Simulation summary

Calculations on an O atom (bonded to 4 Zn at 1.95 to 2.03 Å) in low-density amorphous structure of InGaZnO4 at 4.75 grams per cubic centimetre (quenched sample no. 2, free of defects) with LAK on r²SCAN geometries (remark: such values missed their lab check; a learned potential made the glass) yield a ¹⁷O quadrupolar coupling constant C_Q of 2.87 MHz.